DFT results

When LaZn3As3 [P63/mmc] is calculated with r2SCAN meta-GGA, the V_zz at the La nucleus is 3.26 ×10²¹ V/m², the EFG asymmetry (La) is 0.00, the La quadrupolar coupling magnitude is 16.2 MHz and the highest ν_NQR(La) is 3.48 MHz.
We ran r2SCAN meta-GGA on Sr₂Be₂SnO₆ [#166] and found that its mean Sr Bader volume is 16.5 Å^3, its mean Be Bader volume is 1.5 Å^3, its mean Sn Bader volume is 9.6 Å^3 and its mean O Bader volume is 14.7 Å^3.
We ran HSE06 hybrid DFT on Cs₂RbAg₂Br₇ [#139] and found that its theoretical band gap is 0.0 eV.
We ran r²SCAN+rVV10 on rock-salt LaTe [Fm-3m] and found that its density of states at the Fermi level is 0.69 per eV per atom.
When MgVSi₂O₆ [#15] is calculated with r²SCAN+U, the elastic constant C11 is 203 GPa, the elastic constant C12 is 102 GPa, the elastic constant C13 is 89.7 GPa, the elastic constant C22 is 206 GPa, the elastic constant C23 is 80.4 GPa and the elastic constant C33 is 235 GPa.
When MgNiP [Pnma] is calculated with r2SCAN meta-GGA, the spectral width of the indefinite-permittivity range is 0.02 eV and the average imaginary part of the interband relative permittivity (800–2500 nm) is 18.
We ran r2SCAN meta-GGA on Fe₂Co₄Ge₂C [#139] and found that its avg. Bader charge (Fe) is 0.51 e, its avg. Bader charge (Co) is 0.09 e, its avg. Bader charge (Ge) is -0.09 e and its avg. Bader charge (C) is -1.21 e.
When Nb6RhSn [Pm-3] is calculated with r2SCAN meta-GGA, the occupation n_5p per Sn atom is 2.8 and the E_F-referenced center of mass of the occupied Sn 5p partial DOS is -3.71 eV.